Ru(0001) slab, initially bare, with Cl surface coverage of 11.9 atoms per square nanometre, A = 0.76 nm² per surface cell by r2SCAN+rVV10 (remark: from a provisional projection) → mean Cl-Ru ICOHP (added Cl bonded to 3 Ru, in an fcc hollow) -1.89 eV, mean Cl-Ru bond order ICOBI (added Cl bonded to 3 Ru, in an fcc hollow) 0.26